Task: estimate the B1WC result for Rb2LiInF6 (Fm-3m).
Answer: calculated E$_{g}$ 7.5 eV

Task: estimate the HSE06 result for BiSeO (I4/mmm).
Answer: CBM effective mass 0.28 m_0

Q: What does mBEEF give for Au$_{2}$TaTi$_{5}$ (P$\bar{4}$m2)?
A: The ΔH$_{f}$ is -0.4 eV atom⁻¹.

Task: estimate the PBEsol result for SrCa2Al (P4mm).
Answer: volume per atom 35 A^3/atom

Task: estimate the rev-vdW-DF2+U result for CoKO$_{2}$ (P4/nmm) (remark: not the ground state).
Answer: magnetic moment 1.0 μB/atom

Task: estimate the PBEsol+DMFT result for rutile ruthenium(IV) oxide (+1.5% strain along [100], no Poisson relaxation).
Answer: max. long-lived d moment (PM state) 0.746 μB, largest equal-time local magnetic moment of any d shell 1.693 μB and quasiparticle mass enhancement factor m*/m$_{b}$ 1.800

Q: What does PBEsol give for AlAu$_{2}$In (P4/mmm)?
A: The ΔH$_{f}$ is -0.2 eV atom⁻¹.

Q: What does r2SCAN+rVV10 give for C$_{2}$CdNiO$_{6}$ (R$\bar{3}$) ((0001) biaxial strain, ε = -2%)?
A: The largest atomic spin magnetic moment is 1.702 μB, the energy difference ΔE with respect to the unstrained lattice is 6.273 meV/atom and the mean in-plane normal stress in the tension-positive convention is -5.031 GPa.